DFT results

- the gas-phase dissociative electron attachment e⁻ + SiBr(NMe2)2 → Si(NMe2)2 + Br⁻: PBE0-D3(BJ)//ωB97X-D3(BJ) (remark: not checked against measurements) Eth (thermochemical, 0 K) -0.85 eV
- pristine Co(0001) surface, etch step HCl(g) → Cl (on 3 Co) + H (on 3 Co) (HCl breaking its H-Cl bond), surface area of 0.84 nm² per cell: r²SCAN+rVV10 (remark: not checked against measurements; no saddle was found; the barrier from the intact adsorbed state is unknown) energy barrier from the start of the reaction path 0.00 eV
- dissociative attachment of a free electron to MoF5(NH2) (gas phase, products MoF4(NH2)⁻ and F): B2GP-PLYP-D3(BJ)//ωB97X-D3(BJ) (remark: not checked against measurements) Eth (thermochemical, 0 K) 0.83 eV
- rutile (TiO2)_12 cell with Ga occupying 3 of the Ti sites and 1 of the interstitial sites, most stable configuration found, fully relaxed cell, P1 symmetry, parent rutile axes a ≤ b, monodomain response at 0 K and fixed strain: DFT (PBEsol) (remark: the same calculation in r2SCAN+rVV10 missed its lab check; the rutile cell can't hold a distortion that may lower it; undoped rutile TiO2 comes out much too soft) mean static relative permittivity 66.6, static dielectric tensor component εaa 54.6, static permittivity in the b direction 52.9, c-axis static dielectric constant 92.4